Computed values

[r²SCAN+rVV10] amorphous SiO2 with 1.4 free OH per nm², reaction Si(OCH3)4* + 4 H* (on O) → Si vacancy holding 4 H + Si(OCH3)4(g) at a top Si atom (originally bonded to 4 O), 1.45 nm² cell (remark: not checked against measurements; a state may be metastable; another Si also takes a fifth neighbour, which the equation doesn't show; one patch of a glass that a learned potential made; the site is in a strained three-membered ring; the surface is metastable, as it has a lower form): desorption energy of the volatile etch product = 1.76 eV
[r²SCAN+rVV10] clean monoclinic HfO2(-111), reaction TaCl5 → TaCl4* + Cl* (dissociative adsorption), 1.31 nm² supercell: ZPVE correction to ΔE‡ referenced to the adsorbed reactants = 0.00 eV, ZPE contribution to the barrier height measured from the separated reactants = 0.03 eV, zero-point vibrational energy (ZPVE) correction to the adsorption energy prior to reaction = 0.03 eV, zero-point-energy change from the separated reactants to the product = 0.03 eV